| compound | case | functional | remark | log10 uptake rate on Ru(0001) minus log10 uptake rate on SiOCH at 150 °C | log10 uptake rate on Ru(0001) minus log10 uptake rate on SiOCH at 250 °C | log10 uptake rate on Ru(0001) minus log10 uptake rate on SiOCH at 350 °C |
|---|---|---|---|---|---|---|
| clean Ru(0001) vs. methylated amorphous SiO<sub>2</sub> as a proxy for SiOCH, with Si-CH<sub>3</sub> and OH densities of 2.8 and 1.4 nm⁻² | initial uptake of bis(2,4-dimethylpentadienyl)ruthenium with no inhibitor, precursor pressure at the surface 10 Pa | transition-state theory on r2SCAN+rVV10 (no better than guessing on published processes) | this method missed its lab check on sticking probabilities; first steps on ideal surfaces, not a film's selectivity; one patch of a glass that a learned potential made; the slab may have a lower form; this approach missed its lab check on selectivity; uptake on Ru(0001) may be too high; uptake on SiOCH may be too low | 10.8 | 9.5 | 8.7 |